Calculated properties

crystal; symmetry; theory; result
MgGaAlO4; P4_122; HSE06; calculated Eg 5.87 eV
pyrite-type osmium dioxide; -; r2SCAN; "real permittivity ε′ at 633 nm -11; ε2 at 633 nm 6.0"
Cs3Y2Br9; R-3c; r2SCAN+rVV10; conduction-band effective mass 4.40 m₀
HfNbMoZn; P4mm; r2SCAN; N(EF) 0.78 per eV per atom
VFe2B4; Immm; r2SCAN; volume 8.0 Å³/atom
C28H22Ag2Cl2O8; P-1; r2SCAN+rVV10; ΔEf 0.00 eV atom⁻¹
CsNiI3; P63/mmc; r2SCAN+U+rVV10; valence-band separation Ev1 − Ev2 within the VBM spin channel 0.04 eV
Mg5In4Bi; P4/mmm; r2SCAN; "hyperbolic window width 0.00 eV; average interband ε₂ between 800 and 2500 nm 35"